Simulation summary

MACE-MPA-0+D3(BJ) (machine-learned potential) run on Ga₃In₃P₅As (Cm), 1 + 1 superlattice finished: bulk modulus B0 = 74 GPa
DFT (LDA) run on Nb2AsP (Imm2) (remark: doubtful: it includes the strain energy of another functional's geometry) finished: ΔHf = -0.9 eV atom⁻¹